Simulation summary

scandium bismuth oxide ScBiO3 (P21/c, No. 14), (001) face, 15.0 Å slab / r²SCAN+rVV10 / specific surface energy: 0.69 J/m^2
rubidium potassium copper arsenide RbK2Cu3As2 (R-3m, No. 166), neutral V(K) center, 32-atom cell, μi = μi(pure element) / MACE-MPA-0 (machine-learned potential) / defect formation energy: 0.91 eV
Sr2TiAlO6 (Fm-3m), La substituting for Sr, 1 in 8 / BLYP / density of electronic states g(E) within roughly 0.4 eV on either side of the Fermi level: 0.407 states/eV per atom
ilmenite-type SnTiO3 (R-3, No. 148), two-dimensional crystal, thickness of 2 layers / HISS / ionisation energy: 5.38 eV
silver zinc gallium sulfide AgZnGaS3 (Cm, No. 8), (010) face, 3.8 Å slab / HSE06 / ionisation energy: 6.51 eV
intermetallic Fe2PdNi (I4/mmm, No. 139), (100) face, 7.2 Å slab / HSEsol / highest spin moment of any atom: 3.417 Bohr magnetons
As1 Gd1 O1 Zn1 (P4/nmm, No. 129) / r2SCAN / highest spin moment of any atom: 6.916 Bohr magnetons
Pd5InSe (P4/mmm), Sc substituting for In, 1 in 4 / r2SCAN / substitution energy E_sub: -1.53 eV
hafnium titanium oxide HfTi2O6 (P1, No. 1), neutral V(O) center (site 1 of 6), periodic cell with 36 atoms / r²SCAN+rVV10 / total magnetization of the cell: 2 Bohr magnetons / highest spin moment of any atom: 0.468 Bohr magnetons
As1 In2 P1 (P4/mmm, No. 123), (110) face, 13.9 Å slab / PBEsol / workfunction: 4.66 eV
intermetallic Y3Au5 (P-62m, No. 189), (10-10) face, 12.6 Å slab / r²SCAN+SOC / workfunction: 3.51 eV
Al1 Cu2 Ga1 S2 Se2 (C2, No. 5), Ag(Cu) center (site 2 of 2), 1 of 10 replaced / SCAN0 / computed largest energy gap near the Fermi level: 3.047 eV / computed energy gap between occupied and unoccupied states: 3.047 eV